Calculated properties

Q: What does r²SCAN give for a dilute Ga solute in LiTbGe [P-62m] (remark: it replaces Ge)?
A: The misfit volume ΔV is 2.6 Å³ per solute atom.

Task: estimate the r²SCAN result for a dilute Zn solute in Ti5Si3 [P63/mcm] (remark: it replaces Si).
Answer: misfit volume ΔV 2.2 Å³ per solute atom

Q: What does r²SCAN give for a dilute P solute in BaTiCuAs2 [I-4m2] (remark: it replaces As)?
A: The misfit volume ΔV is -3.4 Å³ per solute atom.